compound & space group & theory & volume [Å³ per atom] \\
\hline
Ge$_6$TeSe$_2$S$_3$ & P1 & rev-vdW-DF2 & 23.7 \\
Fe2Co2Pd4As3P & Fmm2 & r2SCAN & 13.5 \\
RbKZnGe (rubidium potassium zinc germanide) & Amm2 & AM05 & 32.6 \\
IrInO$_4$ (iridium indium oxide) & P2$_1$/c & CHGNet 0.3.0 (machine-learned potential) & 12.1 \\
MgRb$_2$Cl$_2$Br$_2$ & I4/mmm & PBEsol & 30.0 \\
Cd3Hg2Se5 & R3m & PBEsol & 28.4 \\
GaAlS$_2$I$_2$ & Pc & BEEF-vdW & 32.8 \\
Hg$_2$ZnO$_3$ (mercury zinc oxide) & Cmc2$_1$ & MACE-MPA-0+D3(BJ) (machine-learned potential) & 15.9 \\